First-principles data

When I replacing C (I_C) in 3C-CSi (BTE-RTA, T = 300 K, q = +1, n_def = 1e20 cm⁻³, carrier-phonon scattering not included) is calculated with HSE06 (partly with r2SCAN force constants) + T-matrix and Boltzmann transport (remark: the same calculation in r2SCAN missed its lab check on dopants that give free carriers; the defect's scattering is probably a little low; may not be converged in the phonon mesh; from a small supercell, whose images affect the defect strongly), the phonon frequency f_50 at 50% of the accumulated κ_ph is 4.5 THz and the phonon mean free path at 50% cumulative thermal conductivity is 180 nm.
When Re replacing Ga (Re_Ga) in hexagonal GaN (defect charge +2, spin moment 2 μ_B, concentration 1·10²⁰ cm⁻³, RTA solution at T = 300 K, neglecting scattering by free electrons and holes) is calculated with r2SCAN + T-matrix and Boltzmann transport (remark: this method missed its lab check on dopants that give free carriers; the defect's scattering is probably a little low; leaves out scattering by the defect's spin or reorientation), the phonon frequency f_50 at 50% of the accumulated κ_ph is 1.8 THz and the phonon mean free path at 50% cumulative thermal conductivity is 780 nm.
We ran PBEsol (partly with r2SCAN force constants) + T-matrix and Boltzmann transport on a Li interstitial defect (Liᵢ) in tetragonal rutile O₂Sn (BTE-RTA, T = 300 K, q = +1, n_def = 1e20 cm⁻³, carrier-phonon scattering not included) (remark: the same calculation in r2SCAN missed its lab check on dopants that give free carriers; the defect's scattering is probably a little low) and found that its phonon frequency f_50 at 50% of the accumulated κ_ph is 2.8 THz and its phonon mean free path at 50% cumulative thermal conductivity is 60 nm.